crystal  case  method  remark  co-adsorption energy of the two reactant molecules (negative if bound) [eV]  ΔE_rxn (separated reactants → separated products, best site found) [eV]
SiO₂(101) surface in the α-cristobalite phase with a silanol number of 4.9 OH/nm² (single silanols)  etch step (*O)Si(CH3)3 + HF(g) + NH3(g) → *OH + NH3(g) + SiF(CH3)3(g) (HF breaking the last Si-O back bond, with NH3 as the proton's relay), simulation cell of 1.63 nm²  HSE06-D3(BJ)//r2SCAN+rVV10  not checked against measurements  -1.54  -0.01